PBE0-D3(BJ)//ωB97X-D3(BJ) predicts that the gas-phase reaction MoOF4 + Si(NH2)(OSiH3)3 → MoO(NH2)F3 + SiF(OSiH3)3 (second reactant: a molecular model of an amino group on oxide; surface modeled: silicon oxynitride) (remark: not checked against measurements) has a ΔH‡ (298 K, singlet path, vs. separated reactants) of -12.5 kJ/mol.
r²SCAN-D4//ωB97X-D3(BJ) predicts that the gas-phase reaction of TiCl4 with (CH3)3CNH2 to form Ti((CH3)3CNH)Cl3 by proton transfer and HCl elimination (remark: the same calculation in ωB97M-V missed its lab check on activation energies) has a ΔH‡ (298 K, singlet path, vs. separated reactants) of 43.0 kJ/mol.
PBE0-D3(BJ) predicts that the gas-phase reaction Zr(CH3O)(MeCp)2(CH3) → Zr(HCHO)(MeCp)2 + CH4 (remark: the same calculation in ωB97M-V missed its lab check on main-group barriers) has a one-step enthalpy of activation, 298 K of 126.2 kJ/mol and a one-step entropy of activation (298 K, 1 bar) of -30 J/(mol K).
PBE0-D3(BJ) gives the gas-phase reaction SiH2(NHtBu)2 → Si(NHtBu)2 + H2 (remark: the same calculation in ωB97M-V missed its lab check) a Δ‡H at 298 K (one step) of 279.0 kJ/mol and an activation entropy ΔS‡ at T = 298 K and p = 1 bar for a single step of 0 J/(mol K).
PW6B95-D3(BJ)//ωB97X-D3(BJ) predicts that the gas-phase protolysis Pt(CH3)2(cod) + HI → Pt(CH3)(cod)I + CH4 (cod: 1,5-cyclooctadiene) (remark: the same calculation in ωB97M-V missed its lab check on activation energies) has a ΔH‡ (298 K, singlet path, vs. separated reactants) of 18.6 kJ/mol.
ωB97M-V//PBE0-D3(BJ) gives the gas-phase reaction Al(CH3CH(CH2)CH3)2(MeCp) → Al(CH3CH(CH2)CH3)(MeCp)(CH3) + CH3CHCH2 (remark: this method missed its lab check on main-group barriers; a bond opens before this saddle, over an unknown barrier) a one-step enthalpy of activation, 298 K of 179.7 kJ/mol.
optB88-vdW//PBE0-D3(BJ) gives the gas-phase reaction BHI2 → BI + HI (remark: the same calculation in ωB97M-V missed its lab check on main-group barriers; the saddle lies below the separated products) a one-step enthalpy of activation, 298 K of 327.6 kJ/mol.
CCSD(T)//PBE0-D3(BJ) gives the gas-phase reaction SiMe3(OiPr) → SiHMe3 + Me2CO (remark: not checked against measurements) a Δ‡H at 298 K (one step) of 296.8 kJ/mol.
PBE0-D3(BJ)//ωB97X-D3(BJ) predicts that the gas-phase reaction HfCpCl3 + Si(OH)(OSiH3)3 → HfCp(OH)Cl2 + SiCl(OSiH3)3 (second reactant: a molecular model of a lone silanol; surface modeled: silica) (remark: not checked against measurements; the saddle lies below the separated products; another of the model's groups binds in the highest saddle, which may lie too low) has a ΔH‡ (298 K, singlet path, vs. separated reactants) of 30.3 kJ/mol.
ωB97M(2)//PBE0-D3(BJ) gives the gas-phase reaction SiMe(NMe2)3 + NH3 → Si(NH2)(NMe2)3 + CH4 (remark: not checked against measurements; the barrier from the reactants' complex may be much higher) a single-step enthalpy barrier at 298 K from separated reactants of 232.3 kJ/mol.
r²SCAN-D4//PBE0-D3(BJ) predicts that the gas-phase reaction GeEt2 → GeHEt + C2H4 (remark: not checked against measurements; the saddle lies below the separated products) has a Δ‡H at 298 K (one step) of 48.3 kJ/mol.
ωB97M-V//PBE0-D3(BJ) gives the gas-phase reaction GaMe2(nBu) → GaHMe2 + C4H8 (C4H8: 1-butene) (remark: this method missed its lab check) a Δ‡H at 298 K (one step) of 137.8 kJ/mol, a one-step activation free energy at 298 K and 1 bar of 141 kJ/mol, a one-step activation free energy at 500 K and 1 bar of 142 kJ/mol and a one-step activation free energy at 700 K and 1 bar of 142 kJ/mol.